Simulation summary

HSEsol predicts that La2NiSb (Pnma, #62) (-2% uniaxial strain along [001]) has a calculated bandgap energy of 0.00 eV.

HSE06 predicts that Zr3TiO8 (P-43m, #215) (+2.4% biaxial strain in the (001) plane) has a calculated bandgap energy of 5.05 eV.